Computed values

With r²SCAN on HSE06 geometries, we obtain for the point defect Nb_Si in 4H-SiC (4H polytype, charge -1, spin 1, on the quasi-cubic site of Si, about C3v symmetry, nucleus: Si with 4 C at 1.84 to 1.92 Å, 2.9 Å from the atom with the most spin, mean of 3 alike) (remark: the isotropic part lacks core polarization) an A_iso(²⁹Si) of -26.9 MHz and a ²⁹Si anisotropic hyperfine parameter b (with A∥ = a + 2b) of -0.60 MHz.